DFT results

MnSbF8 [P-1]
functional: r2SCAN+U+rVV10
maximum local moment m_max: 3.28 μ_B
net magnetization: 0.33 T

Sc7Os2Te2 [Imm2]
functional: r²SCAN
volumetric mass density: 6.50 g/cc
signed distance to the hull of all other phases (positive above): 10 meV per atom
cohesive energy of the solid: 5.18 eV/atom
N(E_F): 0.48 per eV per atom

ZrOSe [P213, no. 198]
functional: r²SCAN
volumetric mass density: 6.19 g/cc
signed distance to the hull of all other phases (positive above): 34 meV per atom
cohesive energy of the solid: 6.31 eV/atom

GeVO3 [R-3, no. 148]
functional: r2SCAN+U
volume per atom: 10.1 Å³/atom